Computed values

AlCu [R-3m], neutral V_Al defect, cell size N_atoms = 32
functional: DFT (PBE)
N(E) within ~0.4 eV of EF: 0.367 states/eV per atom

GaB6As [C2], neutral O_i defect, cell size N_atoms = 32
functional: DFT (r2SCAN)
remark: doubtful: the average over energy may be far from the value at the Fermi level itself, and can even change the other way
N(E) within ~0.4 eV of EF: 0.054 states/eV per atom

IrNiAs [P4/nmm], neutral As_Ir defect, cell size N_atoms = 24
functional: DFT (PBE)
N(E) within ~0.4 eV of EF: 0.389 states/eV per atom

SnSi3C2Ge2 [Pm]
functional: DFT (PBE)
N(E) within ~0.4 eV of EF: 0.201 states/eV per atom

TiMoSi [Ima2], Ga substituting for Si, 1 in 8
functional: DFT (PBE)
N(E) within ~0.4 eV of EF: 0.780 states/eV per atom

Mo3Fe3Al2C2 [P-4m2], Cr_Mo defect (site 2 of 2), Cr doping level: 16.7%
functional: DFT-LDA
N(E) within ~0.4 eV of EF: 0.963 states/eV per atom
spin polarization P close to the Fermi level: -21.85 %
total magnetization of the cell: 9.411 Bohr magnetons
largest local spin magnetic moment μ_spin: 1.609 Bohr magnetons

ordered Ta0.5Nb0.5S4 [P422]
functional: WC
remark: doubtful
N(E) within ~0.4 eV of EF: 0.238 states/eV per atom

A15 Nb3Ge [Pm-3n], Zr substituting for Nb, 1 in 24
functional: DFT (r2SCAN)
remark: doubtful: the average over energy may be far from the value at the Fermi level itself, and can even change the other way
N(E) within ~0.4 eV of EF: 0.994 states/eV per atom

Ta5V [P2/m]
functional: DFT (PBEsol)
N(E) within ~0.4 eV of EF: 1.337 states/eV per atom

Ir3Te2Se4 [Cm]
functional: AM05
N(E) within ~0.4 eV of EF: 0.247 states/eV per atom

ZrSiO [P4/nmm]
functional: DFT (PBE)
N(E) within ~0.4 eV of EF: 0.201 states/eV per atom

InBTeF4 [F-43m], neutral Te_In defect, cell size N_atoms = 28
functional: DFT (r2SCAN)
remark: doubtful: the average over energy may be far from the value at the Fermi level itself, and can even change the other way
N(E) within ~0.4 eV of EF: 0.152 states/eV per atom

TaW5Mo2 [Pm], neutral W vacancy (next to 2 Mo, 2 Ta and 4 W), 32-atom cell
functional: r2SCAN+D3(BJ)-ATM
N(E) within ~0.4 eV of EF: 0.502 states/eV per atom

Sr4Bi3 [I-43d], neutral V_Bi defect, cell size N_atoms = 28
functional: DFT (PBE)
remark: doubtful: the average over energy may be far from the value at the Fermi level itself, and can even change the other way
N(E) within ~0.4 eV of EF: 0.239 states/eV per atom

A15 Nb3Ir, neutral V_Ir defect, cell size N_atoms = 32
functional: DFT (r2SCAN)
N(E) within ~0.4 eV of EF: 0.770 states/eV per atom

TaW2Mo2N5 [P-6m2], C substituting for N (next to 6 W), 5% C
functional: DFT (r2SCAN)
N(E) within ~0.4 eV of EF: 0.464 states/eV per atom

Ta3Nb3PN5 [C2]
functional: DFT (PBE)
N(E) within ~0.4 eV of EF: 0.104 states/eV per atom
TaNbP2–TaNbN2 mixing energy (C2 endmembers as reference): 167.5 meV per atom

TaMnRuAl [F-43m], Cu_Mn defect, Cu doping level: 12.5%
functional: DFT-LDA
remark: doubtful
N(E) within ~0.4 eV of EF: 0.715 states/eV per atom
spin polarization P close to the Fermi level: -18.74 %
total magnetization of the cell: 2.289 Bohr magnetons

Ti2NbCo4Al5 [Pm]
functional: optB88-vdW
N(E) within ~0.4 eV of EF: 0.798 states/eV per atom

α′-Ag3In [Pm-3m], neutral C_i defect, cell size N_atoms = 32
functional: DFT (PBEsol)
remark: doubtful
N(E) within ~0.4 eV of EF: 0.294 states/eV per atom

rock-salt YAs [Fm-3m], Ge substituting for As, 1 in 16
functional: DFT (r2SCAN)
N(E) within ~0.4 eV of EF: 0.187 states/eV per atom

NbW2CN2 [P-6m2]
functional: PBE+rVV10L
remark: doubtful
N(E) within ~0.4 eV of EF: 0.269 states/eV per atom

CoAl2 [P-3m1]
functional: DFT (PBEsol)
N(E) within ~0.4 eV of EF: 0.647 states/eV per atom
spin polarization P close to the Fermi level: -11.27 %
largest local spin magnetic moment μ_spin: 0.444 Bohr magnetons

alpha-Ta5Si3 [I4/mcm], Ge substituting for Si (9-fold site), 16.7% Ge
functional: DFT-LDA
N(E) within ~0.4 eV of EF: 0.383 states/eV per atom

ZrVSi4 [F222]
functional: AM05
N(E) within ~0.4 eV of EF: 0.323 states/eV per atom

R8 Sn [R-3]
functional: DFT (r2SCAN)
N(E) within ~0.4 eV of EF: 0.186 states/eV per atom

D03-ordered Fe3Al, Zn_Al defect, 1 of 8 replaced
functional: DFT (PBEsol)
remark: doubtful: the average over energy may be far from the value at the Fermi level itself, and can even change the other way
N(E) within ~0.4 eV of EF: 1.049 states/eV per atom
spin polarization P close to the Fermi level: -21.72 %

Al2Ni [P-3m1]
functional: DFT (r2SCAN)
N(E) within ~0.4 eV of EF: 0.400 states/eV per atom

Pd3Ni4Ge4Si [Fmm2]
functional: DFT (r2SCAN)
N(E) within ~0.4 eV of EF: 0.393 states/eV per atom

LaCu2Si2 [I4/mmm], As_Si defect, 1 of 10 replaced
functional: DFT (r2SCAN)
N(E) within ~0.4 eV of EF: 0.222 states/eV per atom

Sc6In2CN [Fm-3m], Ga_In defect, 1 of 8 replaced
functional: DFT (r2SCAN)
N(E) within ~0.4 eV of EF: 0.318 states/eV per atom

TaWSe4, Sb substituting for Ta in a sheet, 1 in 6
functional: DFT (PBE)
N(E) within ~0.4 eV of EF: 0.343 states/eV per atom